First-principles data

At the r²SCAN level, Hf3InC2 (P63/mmc) shows a r2SCAN square-wire resistivity ρ (w = 8 nm, T = 300 K) of 25.6 uOhm cm.